{"formula": "Zr2Pd9Sb", "sg": "P4/mmm", "xc": "DFT-r2SCAN", "Zr 4d PDOS at E_F (states/eV/Zr atom)": 0.27, "Pd 4d PDOS at E_F (states/eV/Pd atom)": 0.17, "Sb 5s PDOS at E_F (states/eV/Sb atom)": 0.024, "Sb 5p PDOS at E_F (states/eV/Sb atom)": 1.05}
{"formula": "orthorhombic AgCu3", "sg": "#65", "xc": "DFT-r2SCAN", "Cu 3d PDOS at E_F (states/eV/Cu atom)": 0.091, "Ag 4d PDOS at E_F (states/eV/Ag atom)": 0.055}
{"formula": "orthorhombic Zn3PdY3", "sg": "#44", "xc": "DFT-r2SCAN", "Y 4d PDOS at E_F (states/eV/Y atom)": 1.15, "Pd 4d PDOS at E_F (states/eV/Pd atom)": 0.13, "Zn 3d PDOS at E_F (states/eV/Zn atom)": 0.011}
{"formula": "orthorhombic Y2B3C", "sg": "#25", "xc": "DFT-r2SCAN", "Y 4d PDOS at E_F (states/eV/Y atom)": 0.46, "B 2p PDOS at E_F (states/eV/B atom)": 0.080, "C 2p PDOS at E_F (states/eV/C atom)": 0.055}